| formula | system | functional | remark | result |
|---|---|---|---|---|
| interstitial C near the interface of SiO2 on the polar faces of 4H-SiC (model 3) | 5.0 Å into the amorphous SiO2 from interface 2, the C face, (000-1), of 4H-SiC against SiO2, bonded to 1 O + 1 Si at charge +2, bonded to 1 O + 2 Si at charge -2 | HISS | one site in one model; includes a wider rearrangement of the stack; the same calculation in HSE06 missed its lab check | effective correlation energy U_eff at charge state 0 3.61 eV |
| interstitial O near the interface in model 2 of a-SiO₂ on a-InGaZnO₄ | 6.3 Å into the amorphous InGaZnO4 from interface 2, bonded to 1 Ga + 1 In + 1 Zn at charge +2, bonded to 1 Ga + 1 In + 1 Zn at charge -2 | TASK | one site in one model; the defect moves or rebonds away from this site; the same calculation in HSE06 missed its lab check | effective correlation energy U_eff at charge state +1 0.71 eV |
| interstitial O near the interface of orthorhombic Hf0.5Zr0.5O2(100) on amorphous SiO2 | 0.4 Å into the orthorhombic Hf0.5Zr0.5O2 from interface 1, bonded to 1 Hf + 2 O at charge +2, bonded to 1 Hf + 1 Si + 1 Zr at charge -2 | TASK | one site in one model; the defect moves or rebonds away from this site; the same calculation in HSE06 missed its lab check | effective correlation energy U_eff at charge state -1 -1.08 eV |
| H interstitial near the amorphous Al₂O₃/monolayer MoS₂ interface | 2.4 Å deep in the amorphous Al₂O₃ measured from interface #1, number of bonds: 1 to O for charge +1 e, 1 to H for charge -1 e | r²SCAN+rVV10 | one site in one model; the defect moves or rebonds away from this site; its depth differs with its charge; the same calculation in HSE06 missed its lab check | effective correlation energy U_eff at charge state 0 -3.10 eV |
| arsenic vacancy (V_As) in the vicinity of the Al₂O₃/In₀.₅Ga₀.₅As(110) interface | d = 7.1 Å from interface 1 on the In₀.₅Ga₀.₅As side, upper In₀.₅Ga₀.₅As (110) face contacting Al₂O₃, 2×Ga + 2×In coordination | HISS | one site in one model; the same calculation in HSE06 missed its lab check | effective correlation energy U_eff at charge state 0 -0.26 eV |
| an O vacancy near the interface of amorphous Al2O3 on monolayer WSe2 | 4.8 Å into the amorphous Al2O3 from interface 1, at a site bonded to 3 Al | HISS | one site in one model; includes a wider rearrangement of the stack; a lower structure may be missing; the same calculation in HSE06 missed its lab check | effective correlation energy U_eff at charge state +1 -1.33 eV |
| O interstitial near the amorphous HfO₂/amorphous InGaZn₄O₇ interface | position 0.3 Å into a-HfO₂ from interface 2, 1 O nearest neighbours at charge +2, 1 Hf + 1 In + 1 Zn nearest neighbours at charge -2 | DFT-r2SCAN | one site in one model; includes a wider rearrangement of the stack; the defect moves or rebonds away from this site; not converged with the cell's size; its depth differs with its charge; the same calculation in HSE06 missed its lab check | effective correlation energy U_eff at charge state 0 0.45 eV |
| interstitial H near the HfO₂/In-terminated InP(001) interface | 0.5 Å into the amorphous HfO2 from interface 2, the lower cation-terminated (001) face of InP against HfO2, bonded to 1 H at charge +1, bonded to 1 Hf + 1 In at charge -1 | DFT-HSE06 | one site in one model; the defect moves or rebonds away from this site; a charge may be bound only by the small cell; this method missed its lab check | effective correlation energy U_eff at charge state 0 -0.20 eV |
| O_i in amorphous InGaZnO₄ | at a site where it rests at charge 0 as a peroxide ion, with O bonded to Ga at 2.05 Å, and O bonded to In at 2.15 Å, In at 2.21 Å, In at 2.65 Å | HISS | a learned potential made the glass; not checked against measurements, and a related check on crystals missed; a single hole may be bound too weakly; one site in one model; includes a lasting rearrangement of the glass | U_eff -1.01 eV |
| interstitial O near the interface of amorphous ZrO2 on amorphous SiO2 | 0.4 Å into the amorphous ZrO2 from interface 1, bonded to 1 O + 1 Zr at charge +2, bonded to 1 Si + 1 Zr at charge -2 | TASK | one site in one model; includes a wider rearrangement of the stack; not converged with the cell's size; the same calculation in HSE06 missed its lab check | effective correlation energy U_eff at charge state +1 1.25 eV; effective correlation energy U_eff at charge state 0 -0.07 eV; effective correlation energy U_eff at charge state -1 -0.32 eV |
| O vacancy near the interface of HfO2/SiO2 on Si(001) (model 2) | 3.1 Å into amorphous HfO₂ from interface 3 (the second SiO₂/HfO₂ interface), site bonded to 3 Hf | HISS | one site in one model; a nearby site is lower; a lower state of another sort isn't counted; includes a wider rearrangement of the stack; not converged with the cell's size; a lower structure may be missing; the same calculation in HSE06 missed its lab check | effective correlation energy U_eff at charge state +1 0.54 eV |
| interstitial H near the interface of orthorhombic HfO2(100) on amorphous SiO2 | 4.0 Å into the orthorhombic HfO2 from interface 2, bonded to 1 O at charge +1, bonded to 3 Hf at charge -2 | DFT-HSE06 | one site in one model; the H stays a proton, with its electrons on the stack's own atoms; its depth differs with its charge; this method missed its lab check | effective correlation energy U_eff at charge state -1 3.83 eV |